crystal & case & functional & remark & ¹¹⁵In quadrupole coupling C_Q (eQV_zz/h) [MHz] & EFG asymmetry parameter η \\
\hline
indium zinc oxide (amorphous, 1 In per 2 Zn) & In atom (bonded to 6 O; to 5 O without the defect; 3.53 Å from the defect) at an O vacancy (charge +2; the missing O was bonded to 2 In and 2 Zn; nearest metals In at 2.2 Å, Zn at 2.3 Å, Zn at 2.4 Å, In at 2.6 Å and Zn at 3.4 Å) & r²SCAN & such values missed their lab check, which had only other elements; a learned potential made the glass; includes a lasting rearrangement of the glass & 231 & 0.37 \\